DFT results

According to DFT-r2SCAN, baddeleyite-type HfO2 (at p = 4 GPa) (remark: without LO-TO splitting) has a highest optical phonon frequency at Γ of 792 cm^-1. Measurements on HfO2 (monoclinic, P21/c) at ambient pressure find a highest zone-centre phonon of 774 cm⁻¹ (highest Raman-active mode, Raman spectroscopy).
According to DFT-PBEsol, Zr4Ge2CN (space group P-3m1) (remark: without LO-TO splitting) has a highest optical phonon frequency at Γ of 580 cm^-1.
According to DFT-PBEsol, KInC2O6 (space group R-3) (+1.6% biaxial strain in the (0001) plane) (remark: without LO-TO splitting) has a highest optical phonon frequency at Γ of 1388 cm^-1.
According to PET-OMat-S (machine-learned potential), RuCu2Ti (space group F-43m) (remark: without LO-TO splitting) has a highest optical phonon frequency at Γ of 223 cm^-1.
According to HISS, CoB (space group Pnma) ((001) plane strained biaxially by -0.8%) (remark: without LO-TO splitting) has a highest optical phonon frequency at Γ of 763 cm^-1.
At the DFT-r2SCAN level, Hg2Cd3SeTe4 (space group R3m) (remark: without LO-TO splitting) shows a highest optical phonon frequency at Γ of 179 cm^-1.
At the DFT-HSE06 level, LaBaS2F (space group P4/nmm) ((100) plane strained biaxially by +0.5%) (remark: without LO-TO splitting) shows a highest optical phonon frequency at Γ of 373 cm^-1.
According to DFT-r2SCAN, LiMg2AlSe4 (space group I-4) (remark: without LO-TO splitting) has a highest optical phonon frequency at Γ of 383 cm^-1.
According to DFT-PBEsol, AlAuTe2 (space group R-3m) (remark: without LO-TO splitting) has a highest optical phonon frequency at Γ of 305 cm^-1.
At the DFT-PBEsol level, W3TaHf4Si4 (space group I-42m) ((001) plane strained biaxially by -2.25%) (remark: without LO-TO splitting) shows a highest optical phonon frequency at Γ of 390 cm^-1.
According to DFT (LDA), BeNaP (space group P-6m2) (remark: without LO-TO splitting) has a highest optical phonon frequency at Γ of 677 cm^-1.
At the DFT-PBEsol level, PdVGeSi (space group Pmn21) (lattice parameters set to HfPdGeSi values) (remark: without LO-TO splitting) shows a highest optical phonon frequency at Γ of 288 cm^-1.